{"formula": "rutile-structured TiO2 with Ti-site co-substitution of 2 Sc and 1 W per 16-f.u. supercell", "case": "lowest-energy config. found, stress = 0, SG Cm", "xc": "DD-PBE0 on r2SCAN+rVV10 geometries", "remark": "not checked against measurements; the rutile cell can't hold a distortion that may lower it", "calculated band gap [eV]": 3.08}
{"formula": "Tm-doped monoclinic HfO2 (P21/c) with Tm on 12.5% of cation sites and charge-compensating vacancies on 3.12% of O sites", "case": "zero stress, one Hf28Tm4O62 special quasirandom structure (SQS)", "xc": "r2SCAN+rVV10", "remark": "not checked against measurements; 4f levels left out", "calculated band gap (counting any defect levels) [eV]": 4.13}